gas-phase dissociative ionization e⁻ + ZrCp(OH)2 → Zr(OH)2 + Cp⁺ + 2 e⁻
functional: CCSD(T)//ωB97X-D3(BJ)
remark: not checked against measurements; a ground state's spin is unsure
0 K thermochemical threshold energy: 13.12 eV